DFT results

formula & symmetry & system & method & remark & result \\
\hline
Sr2CuZn & R3m & +3.6% uniaxial strain along [11-20] & DFT (PBEsol) & - & softest optical mode frequency at q = 0 (negative if unstable) 66.97 1/cm \\
MoTi$_{2}$C & C2/m, no. 12 & with the lattice vectors of Ti$_{2}$NbC & HSE06 hybrid DFT & - & softest optical mode frequency at q = 0 (negative if unstable) 92.10 1/cm \\
ZnHg$_{3}$Te$_{4}$ & Amm2, no. 38 & at a pressure of 1 GPa & DFT (PBEsol) & - & softest optical mode frequency at q = 0 (negative if unstable) 12.88 1/cm \\
Ca$_{4}$RbKCs$_{2}$Sb$_{4}$ & I4mm, no. 107 & - & r2SCAN meta-GGA & - & softest optical mode frequency at q = 0 (negative if unstable) 37.65 1/cm; ⟨ε$_{∞}$⟩ 5.504; static refractive index n(0) averaged over directions 2.346 \\
NbF$_{4}$ & I4/mmm, no. 139 & [100] axis strained by +2%, remaining dimensions unchanged & rVV10 & - & softest optical mode frequency at q = 0 (negative if unstable) 71.17 1/cm \\
Ag3AuSe2 & R32 & +2% uniaxial strain along [11-20] & r2SCAN meta-GGA & - & softest optical mode frequency at q = 0 (negative if unstable) 50.72 1/cm \\
Sn$_{5}$S$_{2}$Te$_{3}$ & Cm, no. 8 & (001) biaxial strain, ε = +2% & vdW-DF2 & doubtful: it relaxed to a cell whose proportions differ from the given one's by over 8% & softest optical mode frequency at q = 0 (negative if unstable) 27.44 1/cm \\
NbMoW10 & P-1 & - & PET-MAD-S 1.6 (machine-learned potential) & - & softest optical mode frequency at q = 0 (negative if unstable) 121.4 1/cm \\
Ti$_{2}$B & R$\bar{3}$m, no. 166 & - & PET-OMat-S (machine-learned potential) & - & softest optical mode frequency at q = 0 (negative if unstable) 236.2 1/cm \\
ZrS$_{2}$Br$_{2}$ & C2/m, no. 12 & - & rVV10 & - & softest optical mode frequency at q = 0 (negative if unstable) 60.77 1/cm \\
Tl$_{4}$CdSb$_{4}$Te & R3m, no. 160 & - & vdW-DF2 & - & softest optical mode frequency at q = 0 (negative if unstable) 14.55 1/cm \\
MoPt4 & I4/m & +0.5% biaxial strain in the (001) plane & MEAM (force field) & - & softest optical mode frequency at q = 0 (negative if unstable) 104.1 1/cm \\